formula	space group	system	method	calculated band gap Eg [eV]
InNbCSn	P3m1, no. 156	at 0.5 GPa	optB86b-vdW	0.00
RbTlSnF6	P3m1, no. 156	-	DFT (PBEsol)	4.53
Ca2SnTeO6	C2/m	+1.5% biaxial strain in the (001) plane, other dimensions held	DFT (PBE)	1.22
cubic perovskite silver tantalate	-	-1% biaxial strain in the (001) plane	r2SCAN meta-GGA	2.34